We ran r2SCAN on SrSn2Se3 [P-3m1, No. 164] (lattice parameters set to CaSn2Se3 values) and found that its calculated bandgap energy is 0.52 eV.